* aminated monoclinic HfO2(001) with 3.8 × 10¹⁴ cm⁻² bridging NH2 and 3.8 × 10¹⁴ cm⁻² bridging OH, surface Hf atom (bonded to 5 O, and to O of the adsorbate; 1.2 Å below the adsorbate-free surface's top heavy atom) beside reacted O3 (split into HO2 (with H from the slab, on Hf) and H2NO (with NH2 from the slab, with no bond to the surface)), coverage 0.95 × 10¹⁴ cm⁻²: r2SCAN ΔSCF on r2SCAN+rVV10 geometries (remark: its lab check passed, but had no case like this; the surface is metastable, as it has a lower form; its calibration, in a metal, may not carry over; other products may be lower; less sure for a transition metal in a compound) core-level Hf 4f7/2 binding energy (from the vacuum level of the adsorbate-free surface, calibrated to one measured line) 20.66 eV